Crystal	Space group	Case	Method	Remark	Result
L10 iron palladium(110) surface	-	film thickness 3.8 Å	PBE	-	density of states within about 0.2 eV of the Fermi level 1.078 states/eV per atom; spin polarisation near the Fermi level -63.74 %; largest spin moment on one atom 3.099 μB
Sr2ZrSnO6	I4/m	(100) surface, 5.8 Å film	HSE06@PBE	-	electron affinity 2.09 eV
In3Sn	Cm	(010) surface, 5.5 Å film	PBEsol	-	mean distance to the nearest neighbour 2.876 Å; distance between the film's outermost nuclei 3.204 Å; shortest distance between two atoms 2.865 Å
CdSiN2	R3m	-	PBE	-	volume 12.5 Å³ per atom
Sb4SeTe5	C2/m	two-dimensional crystal, 1L	PET-OMat-S+D3(BJ) (machine-learned potential)	-	formation energy -0.08 eV per atom
NbW2S6	-	Cl-on-S substitution (next to 1 Nb and 2 W) in a sheet, substituted fraction x = 1/30	optB88-vdW	doubtful	work function 5.85 eV
TaW3Si8	C2/m	-	PBE	-	lattice constant a 8.582 Å; lattice constant b 3.240 Å; lattice constant c 12.58 Å
columbium(110) surface	-	film thickness 4.7 Å	PBEsol	-	density of states within about 0.2 eV of the Fermi level 1.419 states/eV per atom
coesite (silicon(IV) oxide)	-	Sb-on-Si substitution (site 2 of 2), substituted fraction x = 1/8	SevenNet-0 (machine-learned potential)	-	substitution energy 5.80 eV
Ge2SnSiO8	P1	-	revPBE+D3(BJ)	doubtful	hole mass (harmonic mean over directions) 7.468 m_e
Cd5STe4(11-20) surface	R3m	film thickness 9.2 Å	r2SCAN	-	ionization potential 5.69 eV
Mg2CdZnS2O2	Pm	-	HSE03	-	calculated band gap 2.33 eV
HfZrTaSe6	-	neutral Se vacancy (next to 2 Hf and 1 Ta) in a sheet, 27-atom cell	PBE	-	density of states within about 0.4 eV of the Fermi level 0.430 states/eV per atom
Pd4Au3Ag2In3(010) surface	Imm2	film thickness 12.6 Å	PBE	doubtful	density of states within about 0.2 eV of the Fermi level 0.441 states/eV per atom
BeHgZnTe3(010) surface	Cm	film thickness 8.5 Å	LAK	-	electron affinity 3.34 eV
GaAl4AsSb4(010) surface	P1	film thickness 6.5 Å	PET-OMat-S+D3(BJ) (machine-learned potential)	-	surface energy 0.77 J/m²
elemental potassium	-	(001) slab, ≈8 Å thick, K → Pb substitution at the outermost K sites	PW91	doubtful	density of states within about 0.2 eV of the Fermi level 1.305 states/eV per atom
TiSiC2	P3m1	neutral C vacancy (site 6 of 8), 48 atoms per supercell	PBE	doubtful: the moment doesn't fit the electron count, so bands are partly filled on this k-mesh	net spin moment of the cell 1.034 μB; largest spin moment on one atom 0.117 μB
Pt2Te3	C2/m	neutral Te-on-Pt antisite (next to 3 Pt and 3 Te), 30-atom cell, Pt-rich growth conditions	PBEsol	doubtful: it includes the strain energy of another functional's geometry	formation energy 1.87 eV
rosiaite-type calcium metaantimonate(11-20) surface	-	film thickness 10.6 Å	r2SCAN+D4	doubtful: it includes the strain energy of another functional's geometry	surface energy 1.62 J/m²
Ni3Fe(100) surface	I4/mmm	film thickness 3.5 Å	PW91	doubtful: it includes the strain energy of another functional's geometry	surface energy 2.55 J/m²
Hf2ZrSSe5	Cm	-	LDA	-	calculated band gap 0.19 eV
MoOS(110) surface	F-43m	film thickness 7.8 Å	PBE	-	mean distance to the nearest neighbour 2.070 Å; distance between the film's outermost nuclei 7.740 Å; shortest distance between two atoms 1.868 Å
InGaBi2(001) surface	P42/nmc	film thickness 19.7 Å	PBE	-	mean distance to the nearest neighbour 3.039 Å; distance between the film's outermost nuclei 18.44 Å; shortest distance between two atoms 2.989 Å